First-principles data

r²SCAN+SOC predicts that GaAlNSb (space group R3m, no. 160) has an electronic density of states near the Fermi level (within about 0.2 eV) of 0.199 states/eV per atom.
r2SCAN gives TiCu2Ga (space group P4/mmm, no. 123) an electronic density of states near the Fermi level (within about 0.2 eV) of 0.908 states/eV per atom, a ⟨vF⟩ of 3.388 10⁵ m/s, a direction-averaged Drude plasma frequency of 4.996 eV, an in-plane Drude plasma frequency of 4.127 eV, an ωp ∥ c of 6.390 eV and a directionally averaged resistivity–mean free path product of 7.937 10⁻¹⁶ Ω m².